Calculated properties

[PET-OMAD-S (machine-learned potential)] ordered NbAs0.5P0.5 (#8): shear modulus (Hill average) = 85.39 GPa, Young's modulus (Hill average) = 218.8 GPa
[GGA-PBEsol] ordered Hf0.6Zr0.4C (#166), +3.6% shear, axes [0001] and [1-100]: mean distance to the nearest neighbour = 2.274 Å, shortest distance from Hf to its first shell of neighbours = 2.268 Å, longest distance from Hf to its first shell of neighbours = 2.329 Å